Compound & Theory & Remark & Dielectric constant κ (static) \\
\hline
amorphous Si89La11 oxynitride with 65% N & r²SCAN & a learned potential made the glass & 8.96 \\
amorphous Al63Hf30Ti7 oxide & r²SCAN & a learned potential made the glass & 12.0 \\
amorphous Sb51S36Se13 & r²SCAN & a learned potential made the glass & 24.6 \\
amorphous Si64N36 at 2.362 g/cm³ & r²SCAN & a learned potential made the glass & 10.9 \\
amorphous Se36Te30Ge27In7 & r²SCAN & a learned potential made the glass & 18.6 \\
amorphous Sn0.78In0.14Zn0.08O1.85 & r²SCAN & a learned potential made the glass & 14.7 \\
amorphous C58Si42 (2.236 g/cm3) & r²SCAN & a learned potential made the glass & 11.5 \\
amorphous Si63Ca37 oxynitride with 52% N & r²SCAN & a learned potential made the glass & 10.3 \\
amorphous Ta2O5-TiO2-HfO2 (molar ratio 29:47.7:23.2) & r²SCAN & a learned potential made the glass & 21.4 \\
non-crystalline Hf-Zr-Al-Y-O-N (cation ratio Hf:Zr:Al:Y = 63:16:11:10, N/(N+O) = 0.47) & r²SCAN & a learned potential made the glass & 22.9 \\
amorphous Te49Ge22Sb22Ga7 & r²SCAN & a learned potential made the glass & 34.1 \\
amorphous Ta2O5-Y2O3-HfO2-Al2O3 (molar ratio 52.7:22.7:18.2:6.4) & r²SCAN & a learned potential made the glass & 17.2 \\
amorphous Ta2O5-MgO (molar ratio 60:40) & r²SCAN & a learned potential made the glass & 16.9 \\
amorphous Hf81Al19 oxide & r²SCAN & a learned potential made the glass & 17.7 \\
amorphous Sb14Ge12Ga8Te66 & r²SCAN & a learned potential made the glass & 30.0 \\
amorphous Si0.71Y0.29O0.55N0.87 & r²SCAN & a learned potential made the glass & 12.1 \\
amorphous As30Ge24Te26Se20 & r²SCAN & a learned potential made the glass & 16.3 \\
amorphous Ta2O5-Al2O3 (molar ratio 82:18) & r²SCAN & a learned potential made the glass & 16.4 \\
amorphous Se52As40Ga8 & r²SCAN & a learned potential made the glass & 11.7 \\
amorphous Zn58Ge22In14Sn6 oxide & r²SCAN & a learned potential made the glass & 12.3 \\
amorphous Ge72La5Te23 oxide & r²SCAN & a learned potential made the glass & 9.13 \\
amorphous La0.77Zr0.23O1.5N0.08 & r²SCAN & a learned potential made the glass & 26.0 \\
amorphous In2O3-SiO2-SnO2-Al2O3 (molar ratio 25.7:34.2:34.2:5.9) & r²SCAN & a learned potential made the glass & 11.2 \\
amorphous SiO2-Al2O3-CaO (molar ratio 64:16.3:19.8) & r²SCAN & a learned potential made the glass & 6.54 \\